Q: What does transition-state theory on PBEsol with r2SCAN+rVV10's prefactor give for an isolated W adatom on Cu(111) with 25% In in the top layer (remark: not checked against measurements; the adatom is metastable, as it's lower once it enters or rearranges the surface; functionals disagree on its spin; the added element's arrangement is assumed; the prefactor is assumed, and may be tenfold off)?
A: The atomic exchange rate per path, adatom with surface atom, at 25 °C is 0.018 s⁻¹, the atomic exchange rate per path, adatom with surface atom, at 100 °C is 12 s⁻¹, the atomic exchange rate per path, adatom with surface atom, at 250 °C is 19000 s⁻¹ and the atomic exchange rate per path, adatom with surface atom, at 400 °C is 1.1e+06 s⁻¹.

Q: What does transition-state theory on r2SCAN+rVV10 give for a single Mo adatom on the Mo_0.75Pt_0.25 surface alloy on Mo(110) (alloyed in the top layer only) (remark: not checked against measurements; the added element's arrangement is assumed; the prefactor is assumed, and may be tenfold off)?
A: The atomic exchange rate per path, adatom with surface atom, at 25 °C is 1.1e-07 s⁻¹, the atomic exchange rate per path, adatom with surface atom, at 100 °C is 0.00087 s⁻¹, the atomic exchange rate per path, adatom with surface atom, at 250 °C is 23 s⁻¹ and the atomic exchange rate per path, adatom with surface atom, at 400 °C is 6700 s⁻¹.

Task: estimate the transition-state theory on RPBE with r2SCAN+rVV10's prefactor result for one adsorbed W atom on an Ir(100) substrate (remark: the same calculation in r2SCAN+rVV10 missed its lab check on barriers; the prefactor is assumed, and may be tenfold off).
Answer: atomic exchange rate per path, adatom with surface atom, at 25 °C 0.011 s⁻¹, atomic exchange rate per path, adatom with surface atom, at 100 °C 8.4 s⁻¹, atomic exchange rate per path, adatom with surface atom, at 250 °C 16000 s⁻¹ and atomic exchange rate per path, adatom with surface atom, at 400 °C 1.1e+06 s⁻¹

Task: estimate the transition-state theory on RPBE result for one adsorbed Ir atom on an Al(111) substrate (remark: the same calculation in r2SCAN+rVV10 missed its lab check on barriers; the adatom is metastable, as it's lower once it enters or rearranges the surface; the prefactor is assumed, and may be tenfold off).
Answer: atomic exchange rate per path, adatom with surface atom, at 25 °C 9.4e+08 s⁻¹, atomic exchange rate per path, adatom with surface atom, at 100 °C 6.9e+09 s⁻¹, atomic exchange rate per path, adatom with surface atom, at 250 °C 7.2e+10 s⁻¹ and atomic exchange rate per path, adatom with surface atom, at 400 °C 2.9e+11 s⁻¹

Task: estimate the transition-state theory on r2SCAN+rVV10 with RPBE's prefactor result for an isolated Mo adatom on Co(0001) with 25% In in the top layer (remark: not checked against measurements; the adatom is metastable, as it's lower once it enters or rearranges the surface; the added element's arrangement is assumed; the prefactor is assumed, and may be tenfold off).
Answer: atomic exchange rate per path, adatom with surface atom, at 25 °C 6e-13 s⁻¹, atomic exchange rate per path, adatom with surface atom, at 100 °C 5.1e-08 s⁻¹, atomic exchange rate per path, adatom with surface atom, at 250 °C 0.022 s⁻¹ and atomic exchange rate per path, adatom with surface atom, at 400 °C 29 s⁻¹

Q: What does transition-state theory on RPBE with r2SCAN+rVV10's prefactor give for an isolated Mo adatom on Ta(110) with 25% Ga in the top layer (remark: not checked against measurements; the added element's arrangement is assumed; the prefactor is assumed, and may be tenfold off)?
A: The atomic exchange rate per path, adatom with surface atom, at 25 °C is 8.1e-05 s⁻¹, the atomic exchange rate per path, adatom with surface atom, at 100 °C is 0.19 s⁻¹, the atomic exchange rate per path, adatom with surface atom, at 250 °C is 1400 s⁻¹ and the atomic exchange rate per path, adatom with surface atom, at 400 °C is 190000 s⁻¹.

Task: estimate the transition-state theory on PBEsol result for an isolated Ru adatom on W(110) with 25% Co in the top layer (remark: not checked against measurements; the added element's arrangement is assumed; the prefactor is assumed, and may be tenfold off).
Answer: atomic exchange rate per path, adatom with surface atom, at 25 °C 2e-06 s⁻¹, atomic exchange rate per path, adatom with surface atom, at 100 °C 0.0087 s⁻¹, atomic exchange rate per path, adatom with surface atom, at 250 °C 120 s⁻¹ and atomic exchange rate per path, adatom with surface atom, at 400 °C 24000 s⁻¹

Q: What does transition-state theory on r2SCAN+rVV10 give for a lone platinum adatom on Pt(100) (remark: this method missed its lab check on barriers; the prefactor is assumed, and may be tenfold off)?
A: The atomic exchange rate per path, adatom with surface atom, at 25 °C is 270000 s⁻¹, the atomic exchange rate per path, adatom with surface atom, at 100 °C is 6.6e+06 s⁻¹, the atomic exchange rate per path, adatom with surface atom, at 250 °C is 2.5e+08 s⁻¹ and the atomic exchange rate per path, adatom with surface atom, at 400 °C is 1.9e+09 s⁻¹.

Q: What does transition-state theory on r2SCAN+rVV10 with PBEsol's prefactor give for a single Rh adatom on the Rh_0.75Ge_0.25 surface alloy on Rh(111) (alloyed in the top layer only) (remark: not checked against measurements; the slab's magnetism may be an artefact; the added element's arrangement is assumed; the prefactor is assumed, and may be tenfold off)?
A: The atomic exchange rate per path, adatom with surface atom, at 25 °C is 8.9e-06 s⁻¹, the atomic exchange rate per path, adatom with surface atom, at 100 °C is 0.030 s⁻¹, the atomic exchange rate per path, adatom with surface atom, at 250 °C is 320 s⁻¹ and the atomic exchange rate per path, adatom with surface atom, at 400 °C is 54000 s⁻¹.

Q: What does transition-state theory on PBEsol give for a single Ru adatom on Ru(10-10) (remark: the same calculation in r2SCAN+rVV10 missed its lab check on barriers; functionals disagree on its spin; the prefactor is assumed, and may be tenfold off)?
A: The atomic exchange rate per path, adatom with surface atom, at 25 °C is 5.1e-20 s⁻¹, the atomic exchange rate per path, adatom with surface atom, at 100 °C is 1.5e-13 s⁻¹, the atomic exchange rate per path, adatom with surface atom, at 250 °C is 3.6e-06 s⁻¹ and the atomic exchange rate per path, adatom with surface atom, at 400 °C is 0.044 s⁻¹.

Q: What does transition-state theory on RPBE with r2SCAN+rVV10's prefactor give for one adsorbed Al atom on an Au(111) substrate (remark: the same calculation in r2SCAN+rVV10 missed its lab check on barriers; the prefactor is assumed, and may be tenfold off; only a scale, as the barrier is under 3 kT)?
A: The atomic exchange rate per path, adatom with surface atom, at 25 °C is 5.4e+11 s⁻¹, the atomic exchange rate per path, adatom with surface atom, at 100 °C is 8e+11 s⁻¹, the atomic exchange rate per path, adatom with surface atom, at 250 °C is 1.3e+12 s⁻¹ and the atomic exchange rate per path, adatom with surface atom, at 400 °C is 1.6e+12 s⁻¹.